Formula  Space group  System  Functional  Lowest optical phonon at the zone centre (negative if imaginary) [cm⁻¹]
cupric oxide (CuO)  P4_2/mmc  biaxially strained by +3% in the (100) plane  PET-MAD-S 1.6 (machine-learned potential)  168.2
PtMnTaTi  F-43m  -  PBEsol  107.1
BaFr2Cl4  I4/mmm  constrained to the Fr2PbCl4 lattice  r2SCAN  -39.12
PtTi3  Pm-3n  under 4.5 GPa  MEAM (force field)  109.5